Simulation summary

* Co Σ11(113) GB with F substituted at its most open site: r²SCAN (our DFT code, mesh ang: 32, transmission mesh ang: 130) specific resistance 2.190 fΩ m²
* substitutional P on Si site 7 of plane 4, with 4 Si nearest neighbors, in wide sample 5 of an amorphous Ti0.50Si0.50 contact to Si: r²SCAN (VASP, unrelaxed, k points: 3) segregation energy from the bulk -0.39 eV, shift of the electron barrier -0.489 eV